[DFT-LDA] anatase TiO2 with 2 Bi for Ti and 1 O vacancy in 16 formula units, lowest arrangement found, stress-free, space group P-1, the ideal anatase cell's axes a ≤ b, single domain at 0 K and fixed strain (remark: the same calculation in r2SCAN+rVV10 missed its lab check; the anatase cell is partly reconstructed): mean static permittivity = 38.0, static permittivity along a = 34.1, static permittivity along b = 48.1, static permittivity along c = 31.8
[rev-vdW-DF2//r2SCAN+rVV10] amorphous HfO2 with 6.7 OH per nm², reaction Hf(NMe2)4 → Hf(NMe2)3* + NMe2* (Hf(NMe2)4 = tetrakis(dimethylamido)hafnium), 1.19 nm² cell (remark: not checked against measurements; one patch of a glass that a learned potential made): reaction energy (from the separated reactants to the adsorbed products) = -0.70 eV
[r2SCAN meta-GGA] Hf0.5Zr0.5O2:Ca (Pca2₁, 3.12% cation-site substitution, 1.56% of O sites vacant for charge balance), ε_biax = +1%, (111) film, one Zr16Hf15CaO63 SQS, monodomain, axes: 1 long, 3 along P (P = 0 in fluorite) (remark: not checked against measurements): elastic constant C44 = 82 GPa, elastic constant C55 = 72 GPa, elastic constant C66 = 108 GPa
[transition-state theory on HSE06-D3(BJ)//r2SCAN+rVV10] OH-terminated SiO2(101) (α-cristobalite, single silanols, 4.9 OH nm⁻²), etch step (*O)3SiBr + HCl(g) → (*O)3SiCl + HBr(g) (HCl replacing Br), supercell cross-section 1.63 nm² (remark: r2SCAN+rVV10 missed its lab check on barriers): log10 of the rate of crossing the barrier in s⁻¹ (from the gas at 1 Torr, per free site, 25 °C) = -24.3, log10 of the rate of crossing the barrier in s⁻¹ (from the gas at 1 Torr, per free site, 250 °C) = -12.8, log10 of the rate of crossing the barrier in s⁻¹ (from the gas at 1 Torr, per free site, 600 °C) = -6.6, log10 of the rate constant of crossing the barrier in s⁻¹ (from the adsorbed state, 25 °C) = -21.5, log10 of the rate constant of crossing the barrier in s⁻¹ (from the adsorbed state, 250 °C) = -7.0, log10 of the rate constant of crossing the barrier in s⁻¹ (from the adsorbed state, 600 °C) = 0.8